SCAN gives Se substituting for Sn in rock-salt SnTe [Fm-3m] (1 in 16) a computed gap between the highest occupied and lowest unoccupied levels of 0.000 eV.

AM05 predicts that Bi2 In9 La3 Te16 Y6 [P1, #1] (dopants far apart) has a computed gap between the highest occupied and lowest unoccupied levels of 0.000 eV.

WC predicts that a tellurium-for-selenium substitution in Cd2 O1 Se1 [Pnma, #62] (25% Te-doped) has a computed gap between the highest occupied and lowest unoccupied levels of 0.000 eV.

DFT-r2SCAN predicts that a neutral Si vacancy (site 2 of 3) in Si7C [I-42m] (32-atom cell) (remark: doubtful) has a computed gap between the highest occupied and lowest unoccupied levels of 0.000 eV.

DFT-HSE06 gives neutral interstitial rubidium in Cl4 F2 Os1 Rb2 [C2/m, #12] (36-atom supercell) a computed gap between the highest occupied and lowest unoccupied levels of 0.032 eV, a net spin magnetisation per cell of 7 Bohr magnetons and a maximum local spin moment of 1.171 Bohr magnetons.

DFT-r2SCAN gives a cobalt-for-copper substitution in Cu1 Hf1 Sc1 Se4 [Imma, #74] (1 out of 4) (remark: doubtful: the moment doesn't fit the electron count, so bands are partly filled on this k-mesh) a computed gap between the highest occupied and lowest unoccupied levels of 0.000 eV.

DFT-PBEsol predicts that P substituting for Se (site 2 of 3) in Sn3GeSe4 [Pmn21] (1 in 16) has a computed gap between the highest occupied and lowest unoccupied levels of 0.000 eV and a computed widest DOS gap near the Fermi level EF of 0.219 eV.

rev-vdW-DF2 gives neutral interstitial antimony in Sb2 Se1 Te2 [P-1, #2] (30-atom supercell) a computed gap between the highest occupied and lowest unoccupied levels of 0.000 eV.

DFT (LDA) predicts that a neutral N vacancy in In2Al2NP3 [P3m1] (32-atom cell) has a computed gap between the highest occupied and lowest unoccupied levels of 0.000 eV.

DSH gives the neutral potassium vacancy in K1 La1 O2 [P6_3/mmc, #194] (32-atom supercell) a computed gap between the highest occupied and lowest unoccupied levels of 0.000 eV, a net spin magnetisation per cell of 1 Bohr magnetons and a maximum local spin moment of 0.101 Bohr magnetons.

OFR2 predicts that the neutral lanthanum vacancy in Al1 Fe1 La2 O6 [I4/m, #87] (40-atom supercell) (remark: not the ground state) has a computed gap between the highest occupied and lowest unoccupied levels of 0.000 eV.

HISS gives a hafnium-for-molybdenum substitution in wolframite-type NiMoO4 [P2/c, #13] (1 out of 4) (remark: not the ground state) a computed gap between the highest occupied and lowest unoccupied levels of 0.727 eV, a net spin magnetisation per cell of 6 Bohr magnetons and a maximum local spin moment of 1.704 Bohr magnetons.